DFT results

When the (010) surface plane of orthorhombic Nb$_5$Al (Cmmm, no. 65) (20.4 Å slab) is calculated with HSE06, the calculated band gap is 0.00 eV.
When the (101) surface of MgPd5Ag4 (P4/mmm) (12.3 Å film) is calculated with r2SCAN+rVV10, the DOS near E$_F$ (about ±0.2 eV) is 0.282 states/eV per atom.
When orthorhombic TaNbWAl$_9$ (Fmm2, no. 42) is calculated with optB88-vdW, the DOS near E$_F$ (about ±0.4 eV) is 0.329 states/eV per atom.
We ran HSE03 on the (110) surface plane of tetragonal AgCu$_3$ (P4/mmm, no. 123) (5.7 Å slab) and found that its WF is 4.34 eV.
We ran r²SCAN on Pb3Hg3SeTe4S (Cm) and found that its theoretical density is 7.423 g cm⁻³, its average nearest-neighbour interatomic distance is 2.790 Å, its a is 16.25 Å, its unit-cell parameter b is 4.567 Å, its c is 11.41 Å and its cell angle beta (conventional cell) is 103.0 deg.
We ran LDA on monoclinic ZrSn$_3$Se$_8$ (P2/m, no. 10) and found that its DOS near E$_F$ (about ±0.4 eV) is 0.301 states/eV per atom.
When orthorhombic Ti$_4$Ru$_2$Fe$_4$Ir$_2$Zn$_3$Ga (Fmm2, no. 42) is calculated with MACE-MPA-0 (machine-learned potential), the formation energy from the elements is -0.38 eV atom⁻¹.
We ran LDA on a neutral nickel interstitial in trigonal RhNi$_3$Se$_8$ (P$\bar{3}$m1, no. 164) (supercell of 36 atoms) and found that its DOS near E$_F$ (about ±0.4 eV) is 0.476 states/eV per atom.
We ran LDA on orthorhombic Cd$_2$HgO$_3$ (Imm2, no. 44) and found that its lowest ω$_{opt}$(Γ) (< 0 if imaginary) is 25.63 cm^-1.
We ran HSE06 on the (100) surface of BaSrCdPBi (Cmc21) (4.6 Å film) and found that its calculated smallest direct gap is 0.728 eV.
We ran r²SCAN on the (100) surface plane of tetragonal Ba$_2$Au$_5$Ga (I4mm, no. 107) (9.8 Å slab) and found that its DOS near E$_F$ (about ±0.2 eV) is 0.377 states/eV per atom.
When a neutral vacancy on the nickel sublattice in tetragonal Ir$_3$NiSi$_2$ (P$\bar{4}$m2, no. 115) (24-atom cell, chemical potentials of the pure elements) is calculated with r²SCAN, the energy of formation is 1.64 eV.
We ran PBEsol on monoclinic RuRh$_2$Co$_2$Al$_5$ (P2/m, no. 10) and found that its volume is 12.4 Å³ per atom.
We ran HSE06 on the (100) surface plane of monoclinic Co$_3$Pt$_2$Ni$_4$ (C2/m, no. 12) (11.4 Å slab) (remark: doubtful: the cells may be in different spin or electronic states, so their differences needn't come from the stated change) and found that its magnetic moment per atom is 1.18 μB per atom.
When monoclinic Au$_3$GaSn (P2$_1$/m, no. 11) is calculated with AM05 (remark: doubtful: it includes the strain energy of another functional's geometry), the formation energy from the elements is -0.06 eV atom⁻¹.
When the (110) surface plane of tetragonal IrCoPtAl (P4mm, no. 99) (5.9 Å slab) is calculated with PBEsol, the DOS near E$_F$ (about ±0.2 eV) is 1.055 states/eV per atom, the near-E$_F$ spin polarization is -49.50 % and the largest single-site spin moment (m$_{max}$) is 1.977 μ_B.
When orthorhombic Sr$_3$Pd$_6$Sn$_3$As$_2$P (Fmm2, no. 42) is calculated with PET-MAD-S 1.6 (machine-learned potential), the compression modulus is 75 GPa.
We ran PBEsol on In4AlP2Sb3 (C2) (remark: doubtful: the gap is so narrow that the bands may be inverted) and found that its harmonic mean of the directional hole effective masses is 0.052 m_0.
We ran r2SCAN+SOC on the (010) surface of ZrTi5C6 (C2/m) (13.9 Å film) and found that its WF is 4.08 eV.
When a (101) film of Hf5AlPb2 (about 7 Å thick, with Ge for the outermost Pb) is calculated with PBEsol, the WF is 3.73 eV.
When the (110) surface of TaMn (Pm-3m) (6.4 Å film) is calculated with PBEsol, the DOS near E$_F$ (about ±0.2 eV) is 1.042 states/eV per atom, the near-E$_F$ spin polarization is -38.46 % and the largest single-site spin moment (m$_{max}$) is 1.301 μ_B.
We ran r2SCANh on monoclinic Pb$_7$S$_2$Se$_2$Te$_3$ (C2/m, no. 12) and found that its calculated width of the largest electronic gap close to E$_F$ is 1.132 eV and its calculated HOMO-LUMO energy gap ΔE$_{HL}$ is 1.132 eV.
We ran PBEsol on the (10$\bar{1}$0) surface plane of hexagonal Mg$_3$Y$_3$RhPd$_2$ (P$\bar{6}$2m, no. 189) (19.0 Å slab) and found that its specific surface energy is 1.21 J/m2.
When Ti7Fe6 (R-3m) is calculated with SevenNet-0 (machine-learned potential), the formation energy from the elements is -0.33 eV atom⁻¹.